Computed values

* CdTe(110) [F$\bar{4}$3m]/CuInS$_2$(110) [I$\bar{4}$2d] junction: r²SCAN+rVV10 work of separation 0.40 J/m², shortest distance across 2.59 Å, interface dipole -0.52 eV
* PbS(100) [Fm$\bar{3}$m]/LaSF(001) [P4/nmm] junction: r²SCAN+rVV10 work of separation 0.96 J/m², shortest distance across 2.74 Å, interface dipole -1.08 eV